Formula, Space group, Theory, Magnetic moment per atom [μ_B/atom]
AgTaS3, Cmcm, HSE, 0.00
monoclinic CsSnBrCl₂, P2₁/c, r2SCAN+rVV10, 0.00
Rb3ReNCl5, P1, rev-vdW-DF2, 0.00
tetragonal LaCuBeSi₂, I-4m2, r²SCAN, 0.00
KLi3Se2, C2/m, GGA-PBEsol, 0.00
monoclinic SbBO₃, P2₁/c, GGA-PBEsol, 0.00
MoZnGa2, I4/mmm, r²SCAN, 0.00
In2Sn17, C2, r²SCAN, 0.00
orthorhombic BaZnOS, Cmcm, r2SCAN+rVV10, 0.00
orthorhombic Rb₃ScOF₄, Immm, r²SCAN, 0.00
monoclinic CaTh(PO₄)₂, Pc, r²SCAN, 0.00
Au3Cd5, I4/mcm, r2SCAN+rVV10, 0.00
NbPtSn, F-43m, r²SCAN, 0.33
stillwellite-type SrBPO₅, -, r2SCAN+rVV10, 0.00
CaAs2, I4/mmm, r2SCAN+rVV10, 0.00
monoclinic Li₆AlCrO₄F₄, P2/m, r2SCAN+U, 0.00
tetragonal HfSiTe, P4/nmm, r2SCAN+rVV10, 0.00
cubic PtZnSn, F-43m, GGA-PBEsol, 0.00
PbBiSe2, R-3m, r²SCAN, 0.00
KNaSe3, Cmc21, r²SCAN, 0.00
Ca2ZnGa2, Cmcm, r2SCAN+rVV10, 0.00
cubic Ag2O, Pn-3m, HSE, 0.00
orthorhombic TlGeI₂Cl, Cmc2₁, r2SCAN+rVV10, 0.00
Pb(SCN)2, C2/c, r2SCAN+rVV10, 0.00
CClOF3, Cm, rev-vdW-DF2, 0.00
orthorhombic K₃TaSe₄, Pnma, r2SCAN+rVV10, 0.00
Tl6TeO12, R-3, r²SCAN, 0.00
tetragonal LaOsSi₃, I4mm, r²SCAN, 0.00
orthorhombic La₃Au, Cmcm, r²SCAN, 0.00
tetragonal ScTi₂Os₃, P4/mmm, r²SCAN, 0.00
tetragonal Cs₃CdIn₈, I-4m2, r2SCAN+rVV10, 0.00
trigonal La₃ScAl₂H₁₈, P-3, r²SCAN, 0.00